transition-state theory on CCSD(T)//PBE0-D3(BJ) predicts that the gas-phase reaction SiMe2(NMe2)2 + H2O → SiMe(NMe2)2(OH) + CH4 (remark: not checked against measurements; the barrier from the reactants' complex may be much higher) has a log10 of the rate per molecule in s⁻¹ under 100 Pa of the co-reactant (200 °C) of -20.3, a log10 of the rate per molecule in s⁻¹ under 100 Pa of the co-reactant (300 °C) of -16.4 and a log10 of the rate per molecule in s⁻¹ under 100 Pa of the co-reactant (400 °C) of -13.7.
transition-state theory on PBE0-D3(BJ) predicts that the gas-phase reaction NbEt5 + NH3 → NbEt4(NH2) + C2H6 (remark: not checked against measurements; the barrier from the reactants' complex may be much higher) has a log10 of the rate per molecule in s⁻¹ under 100 Pa of the co-reactant (200 °C) of -3.4, a log10 of the rate per molecule in s⁻¹ under 100 Pa of the co-reactant (300 °C) of -2.4 and a log10 of the rate per molecule in s⁻¹ under 100 Pa of the co-reactant (400 °C) of -1.7.
transition-state theory on CCSD(T)//PBE0-D3(BJ) gives the gas-phase reaction Ir(EtCp)(cod) + HF → IrF(cod) + EtCpH (cod: 1,5-cyclooctadiene) (remark: not checked against measurements; the saddle lies below the separated products; the barrier from the reactants' complex may be much higher) a log10 of the rate per molecule in s⁻¹ under 100 Pa of the co-reactant (200 °C) of -11.6, a log10 of the rate per molecule in s⁻¹ under 100 Pa of the co-reactant (300 °C) of -8.0 and a log10 of the rate per molecule in s⁻¹ under 100 Pa of the co-reactant (400 °C) of -6.4.
transition-state theory on ωB97M-V//PBE0-D3(BJ) gives the gas-phase reaction NbCl5 + H2 → NbHCl4 + HCl (remark: not checked against measurements) a log10 of the rate per molecule in s⁻¹ under 100 Pa of the co-reactant (200 °C) of -7.9, a log10 of the rate per molecule in s⁻¹ under 100 Pa of the co-reactant (300 °C) of -5.8 and a log10 of the rate per molecule in s⁻¹ under 100 Pa of the co-reactant (400 °C) of -4.3.
transition-state theory on CCSD(T)//PBE0-D3(BJ) predicts that the gas-phase reaction P(NMe2)3 + HF → PF(NMe2)2 + HNMe2 (remark: not checked against measurements; the barrier from the reactants' complex may be much higher) has a log10 of the rate per molecule in s⁻¹ under 100 Pa of the co-reactant (200 °C) of -5.6, a log10 of the rate per molecule in s⁻¹ under 100 Pa of the co-reactant (300 °C) of -4.2 and a log10 of the rate per molecule in s⁻¹ under 100 Pa of the co-reactant (400 °C) of -3.2.
transition-state theory on r2SCAN-D4//PBE0-D3(BJ) gives the gas-phase reaction TeF2 + H2O → TeF(OH) + HF (remark: not checked against measurements; the saddle lies below the separated products; the barrier from the reactants' complex may be much higher) a log10 of the rate per molecule in s⁻¹ under 100 Pa of the co-reactant (200 °C) of 1.8, a log10 of the rate per molecule in s⁻¹ under 100 Pa of the co-reactant (300 °C) of 1.9 and a log10 of the rate per molecule in s⁻¹ under 100 Pa of the co-reactant (400 °C) of 2.0.
transition-state theory on CCSD(T)//PBE0-D3(BJ) predicts that the gas-phase reaction Mg(OtBu)2 + NH3 → Mg(NH2)(OtBu) + tBuOH (remark: not checked against measurements; the saddle lies below the separated products; the reactants first form a complex; the barrier from the reactants' complex may be much higher) has a log10 of the rate per molecule in s⁻¹ under 100 Pa of the co-reactant (200 °C) of 1.3, a log10 of the rate per molecule in s⁻¹ under 100 Pa of the co-reactant (300 °C) of 2.6 and a log10 of the rate per molecule in s⁻¹ under 100 Pa of the co-reactant (400 °C) of 3.5.
transition-state theory on ωB97M-V//PBE0-D3(BJ) predicts that the gas-phase reaction AlEt3 + NH3 → AlEt2(NH2) + C2H6 (remark: not checked against measurements; the barrier from the reactants' complex may be much higher) has a log10 of the rate per molecule in s⁻¹ under 100 Pa of the co-reactant (200 °C) of 0.6, a log10 of the rate per molecule in s⁻¹ under 100 Pa of the co-reactant (300 °C) of 1.0 and a log10 of the rate per molecule in s⁻¹ under 100 Pa of the co-reactant (400 °C) of 1.3.